{"compound": "reidite-type hafnium silicate", "method": "r²SCAN+D3(BJ)", "static εr": 13.8, "measured": "HfSiO4 (amorphous): static permittivity 11"}
{"compound": "SrO3", "space_group": "Aea2", "method": "r²SCAN+D4", "static εr": 8.8}
{"compound": "ordered Cd0.5Zn0.5S0.75Se0.25", "space_group": "R3m", "method": "GGA-PBEsol", "remark": "doubtful", "static εr": 10.0}
{"compound": "Bi2ScAlO6", "space_group": "R3", "system": "+1.5% biaxial strain in the (0001) plane, other dimensions held", "method": "GGA-PBEsol", "static εr": 46.1}
{"compound": "scheelite scandium vanadate", "system": "+1.5% biaxial strain in the (001) plane", "method": "GGA-PBEsol", "static εr": 25.5}
{"compound": "ordered Au2Sn0.5Si0.5S3", "space_group": "Cm", "method": "GGA-PBEsol", "remark": "doubtful", "static εr": 8.6}
{"compound": "SrScInO4", "space_group": "Cmc21", "method": "GGA-PBEsol", "static εr": 20.6}
{"compound": "Cd2Zn4TeSSe4", "space_group": "P1", "method": "GGA-PBEsol", "remark": "doubtful", "static εr": 11.0}